With RPBE + dilute-defect thermodynamics, we obtain for the V(Cu) defect in CuAl in No. 12 (Cu (2a) site, unit cell with β = 125°) (remark: not checked against measurements) a low-T effective defect formation energy, E_f^eff, for the on-stoichiometry crystal of 0.63 eV.
Calculations on an O vacancy holding one H (charge 0; as H on metal; the missing O was bonded to 1 In, 1 Ga and 1 Zn; nearest metals Zn at 1.9 Å, Ga at 1.9 Å, In at 2.2 Å, Ga at 3.3 Å and Ga at 3.8 Å) in amorphous In-Ga-Zn oxide (In:Ga:Zn = 3:2:1) with LAK on r²SCAN geometries (remark: not checked against measurements; a learned potential made the glass; this form is never the stable one in HSE06) yield an rms width of the whole ESR spectrum from In, Ga and H hyperfine coupling of 287.2 mT, a root-mean-square width of the entire electron spin resonance spectrum arising from indium, gallium and hydrogen hyperfine interactions (neglecting the nucleus that broadens it most) of 184.9 mT and an unpaired-spin participation ratio relative to the cell size (about 170 atoms) of 0.050.
With ωB97M-V//ωB97X-D3(BJ), we obtain for the gas-phase dissociative ionization e⁻ + RhCp(cod) → RhCp + cod⁺ + 2 e⁻ (cod: 1,5-cyclooctadiene) (remark: not checked against measurements) a thermochemical threshold Eth(0 K) of 11.91 eV.
With ωB97M-V//PBE0-D3(BJ), we obtain for the gas-phase reaction SiH3(NSi2H6) + NH3 → SiH2(NH2)(NSi2H6) + H2 (NSi2H6: disilylamido) (remark: not checked against measurements; the barrier from the reactants' complex may be much higher) a one-step enthalpic barrier at 298 K, measured from the isolated reactants of 140.3 kJ mol⁻¹, a one-step free-energy barrier at T = 298 K and p = 1 bar, measured from the isolated reactants of 187 kJ mol⁻¹, a one-step free-energy barrier at T = 500 K and p = 1 bar, measured from the isolated reactants of 218 kJ mol⁻¹ and a one-step free-energy barrier at T = 700 K and p = 1 bar, measured from the isolated reactants of 249 kJ mol⁻¹.
With DLPNO-CCSD(T)/CBS//B3LYP-D4 plus ωB97M-V/SMD solvation, we obtain for the aqueous reaction with reactants NH₃ and GeH₂(SiH₃)₂ and products GeH₂(NH₂)(SiH₃) and SiH₄ (pure water as a continuum only, non-dissociated solutes at 1 mol/L) (remark: checked against only a few measurements) a reaction Gibbs energy ΔrG at 25 °C of 28.9 kJ mol⁻¹.
With r²SCAN, we obtain for Sc on Al's site paired with interstitial Al in Al2Sc in Fd-3m (lowest such form found) a defect relaxation volume (96-site supercell) of 34.4 Å3.
Calculations on F-43m InP containing 7.3×10²⁰ cm⁻³ of C_P defects (3.7% of P sites) (periodic impurity array (q = 0), undoped r2SCAN+rVV10 latt. params., w/o SOC) with LAK on r²SCAN geometries (remark: the same calculation in HSE06 missed its lab check) yield a BM shift (undoped host, RBA, same hole density p) of 0.347 eV, an optical m* (undoped host, RBA, same hole density p) of 0.555 m0 and an unscreened ħω_p (undoped host, rigid bands, same hole concentration) of 1.34 eV.
With GGA-PBEsol, we obtain for a free-standing (100) nanofilm (thickness 0.52 nm) of cobalt metal in No. 225 (3-layer slab at 300 K, current in the [011] direction) (remark: not checked against measurements) a ballistic conductance per unit width of 12.7 G₀/nm, an area-normalized ballistic conductance of 1.90 ×10¹⁵ S/m², a conductance per unit cross section relative to bulk in the ballistic limit of 1.14, an electrical conductivity normalized to the bulk value for the same constant relaxation time of 1.15 and a percentage of ballistic conductance carried by majority-spin electrons of 33 %.
With r²SCAN with HSE06 band edges, we obtain for the Pb(Zn) defect in wurtzite zinc(II) oxide a zero-phonon line energy E_ZPL for capture of a hole by the defect with charge 0 of 1.48 eV, a relaxation energy for hole capture in charge state 0 of 0.62 eV, a mean energy of the phonons coupled to hole capture by a centre of charge 0 of 47 meV, a Huang–Rhys factor (lower bound) for hole capture in the 0 charge state of 13.1, a classical barrier ΔEb for non-radiative hole capture in the 0 charge state of 0.30 eV and a photoluminescence linewidth at 300 K for recombination of a valence-band hole with the defect in charge state 0 of 0.47 eV.
With r²SCAN, we obtain for an O atom (bonded to 4 In; 3.91 Å from the defect) at an O vacancy (charge 0; the missing O was bonded to 4 In; nearest metals In at 1.6 Å, In at 2.1 Å, In at 2.1 Å and In at 2.7 Å) in am-In₂O₃ (remark: such values missed their lab check; a learned potential made the glass; it may ionize in a larger cell; the sign means little, as η is near 1) an oxygen-17 quadrupolar coupling C_Q of -1.99 MHz and an electric-field-gradient (EFG) asymmetry η of 0.92.
With rev-vdW-DF2, we obtain for NbH2Cp adsorbed on Si-terminated NbSi2(10-12) (remark: this method missed its lab check; the surface itself rearranges) an E_form (ref. Nb(s), CH₄(g), H₂(g)) of 2.65 eV.
With DD-RSH-CAM, we obtain for Ge on Y's site in cubic Y2O3 in Ia-3 (on the 8a site with 6 O neighbours at a mean 2.28 Å) a distance between Ge and its nearest neighbor O in the +1 charge state of 1.97 Å, an off-center distance of the Ge dopant, charge state +1 of 0.00 Å, a distance between Ge and its nearest neighbor O in the -1 charge state of 1.92 Å and an off-center distance of the Ge dopant, charge state -1 of 0.44 Å.
Calculations on the reaction aniline → NHPh* + H* (by N-H scission) on amorphous HfO₂ with a surface F density of 6.7 nm⁻² (1.19 nm² periodic slab, gas held at 10 Pa) with transition-state theory on rev-vdW-DF2//r²SCAN+rVV10 (remark: this method missed its lab check on sticking probabilities; includes a rearrangement of the surface; one patch of a glass that a learned potential made; the product can fall back, so it assumes a further step that takes 1 s; the slab has a lower form; with estimated vibrations) yield a log10 of the net rate per site in s⁻¹ at 150 °C, for this reaction in the absence of competing ones of -14.1, a log10 of the net rate per site in s⁻¹ at 250 °C, for this reaction in the absence of competing ones of -12.9, a log10 of the net rate per site in s⁻¹ at 350 °C, for this reaction in the absence of competing ones of -13.0 and a log10 of the net rate per site in s⁻¹ at 450 °C, for this reaction in the absence of competing ones of -13.1.
Calculations on the reaction Ru(CO)3(tmm·H)* + H2 → RuH(CO)3* + tmm·H2 on amorphous TiO₂ (4.1 OH per nm²) with Ru(tmm)(CO)₃ chemisorbed as O-Ru(CO)₃(tmm·H)* via H transfer from O-H* to the tmm ligand (supercell area of 1.46 nm²) with optB88-vdW//r²SCAN+rVV10 (remark: not checked against measurements; one patch of a glass that a learned potential made) yield a transition-state energy relative to the adsorbed state of 1.36 eV, an ETS − E(separated reactants) of 1.26 eV, an energy change of reaction from isolated reactants to adsorbed products of -0.69 eV, an overall reaction energy, separated reactants to separated products of 0.99 eV, a ΔE_rxn (separated reactants → separated products, surface annealed) of 0.42 eV and a byproduct desorption energy, E_des of 1.67 eV.
Calculations on the recoil ejection of SiCl from the surface of H-terminated Si(100)-(2×1) (initially one H per dimer atom) with 5.1 H atoms per nm² replaced by Cl (entire SiCl fragment knocked perpendicularly away from the surface, initially held by 3 Si–Si bonds with its Si atom 1.93 Å lower than the highest atom, lateral cell area 1.18 nm², 0 K) with PBEsol on r²SCAN geometries (remark: the same calculation in r2SCAN missed its lab check on differences between elements' cohesive energies) yield a ΔE for removal of neutral SiCl to infinity (all atoms frozen) of 6.19 eV.
With a mean-field microkinetic model on optB88-vdW//rev-vdW-DF2 (worse than guessing on published processes), we obtain for the three-pulse thermal ALD process for NiAl with NiCl₂ first, Al(CH₃)₃ second and H₂ third on Al- and Ni-co-terminated NiAl(110) (doses: 10 Pa for 2 s then 100 Pa for 10 s then 100 Pa for 10 s, with 5 s purges) (remark: this model missed its lab check; growth from the precursor alone may be false; self-limited growth, off the film's composition; the amount may depend on the film's assumed reach) a net GPC (Al, 300 °C) of 2.1 atoms/nm² and a net GPC (Ni, 300 °C) of 4.4 atoms/nm².